First-principles data

compound & space group & case & method & remark & result \\
\hline
bare Al(111) surface & - & O atom (bonded to Ru) of intact adsorbed RuO4, θ = 0.91 nm⁻² & PBEsol ΔSCF on r2SCAN+rVV10 geometries & not checked against measurements; at best metastable, as a reacted form is lower; a charge-transfer final state, so the main line may lie higher & BE(O 1s) + Φ(adsorbate-free surface) − BE(O 1s, O bonded to Ru in RuO4 gas) -5.34 eV \\
amorphous Al2O3 on an amorphous InGaZn4O7 substrate & - & O atom (bonded to 2 Al at 1.81 to 1.92 Å and 2 Zn at 1.98 to 2.17 Å; 3.4 Å from the defect's centre; at the interface) at N on O's site with added H (charge 0; 1.7 Å into the amorphous InGaZn4O7 from the interface) in a stack & HSE06 ΔSCF & atoms' shifts narrowly missed their lab check; one small model of the interface & core-level O 1s binding-energy shift (relative to the mean line inside the atom's own layer without the defect) 0.00 eV \\
SiO2 on Si(001) (model 3) & - & O atom (bonded to 2 Si at 1.60 Å with an angle of 156°; 3.2 Å from the defect's centre; 4.6 Å into the amorphous SiO2 from the other interface) at an O dangling bond (backed by one Si) with Cl in place of the O (charge 0; 5.5 Å into the amorphous SiO2 from the interface) in a stack & r2SCAN ΔSCF on HSE06 geometries & atoms' shifts narrowly missed their lab check; one small model of the interface & EB(O 1s, with defect) − EB(O 1s, same atom without defect) -0.38 eV \\
hydroxylated hexagonal La2O3(0001), with 10.0 OH per nm² & - & surface O atom (bonded to 2 H and 2 La; donating 2 H bonds to O; 0.2 Å above the adsorbate-free surface's top heavy atom) beside reacted SiH2I2 (split into H2ISi (on O) and I (on La)), coverage 0.83 per nm² & r2SCAN ΔSCF on r2SCAN+rVV10 geometries & its lab check passed, but had no case like this; one of several forms of this termination; the surface is metastable, as it has a lower form; the substrate's O line converged slowly; other products may be lower; a little less sure, as it converged slowly & ΔEB(O 1s) relative to the substrate line 4.07 eV; relaxation contribution to the O 1s chemical shift with respect to the substrate peak 1.91 eV \\
amorphous In-Ga-Zn-O (In:Ga:Zn = 1:3:2) & - & O atom (neighbours Ga at 1.82 Å (which has 4 O), Zn at 1.90 Å (4 O), In at 2.18 Å (5 O); 3.05 Å from the defect) at an O vacancy (charge 0; the missing O was bonded to 2 Ga and 1 Zn; nearest metals Ga at 1.7 Å, Ga at 1.7 Å, Zn at 2.8 Å, Ga at 3.2 Å and Ga at 3.3 Å) & r2SCAN ΔSCF & not checked against measurements; a learned potential made the glass & O 1s BE shift vs. mean O BE of the defect-free film -0.31 eV \\
amorphous In-Ga-Zn-O (In:Ga:Zn = 1:4:1) & - & O atom (neighbours Ga at 1.83 Å (which has 4 O), Ga at 1.96 Å (4 O), Zn at 1.98 Å (4 O); 2.56 Å from the defect) at an O vacancy holding one H (charge +1; as H on metal; the missing O was bonded to 2 Ga and 1 Zn; nearest metals Zn at 1.6 Å, Ga at 1.7 Å, Ga at 3.1 Å, Ga at 3.1 Å and Ga at 3.3 Å) & HSE06 ΔSCF on r2SCAN geometries & not checked against measurements; a learned potential made the glass; without the cell's charged background, about 0.2 eV higher per unit of positive charge & O 1s BE shift vs. mean O BE of the defect-free film -0.45 eV \\
amorphous Al2O3 on amorphous In3GaZn2O8 & - & O atom (bonded to 1 H at 0.99 Å, 1 Zn at 2.00 Å and 2 In at 2.17 to 2.18 Å; bonded to the added H; 7.3 Å into the amorphous In3GaZn2O8 from the interface) at interstitial H (charge +1; 6.8 Å into the amorphous In3GaZn2O8 from the interface) in a stack & HSE06 ΔSCF & atoms' shifts narrowly missed their lab check; one small model of the interface & EB(O 1s, with defect) − EB(O 1s, same atom without defect) 2.57 eV \\
cubic Sc2O3 & Ia-3 & vacancy of Sc next to interstitial H, charge 0, on the Sc site with 6 O at 2.08 to 2.16 Å, atom: O with 1 O at 1.51 Å and 3 Sc at 2.17 to 2.31 Å, 4.3 Å from the defect & HSE06 ΔSCF on r2SCAN geometries & such values missed their lab check & O 1s core-electron binding energy shift (ΔCEBE) relative to the pristine lattice 3.06 eV \\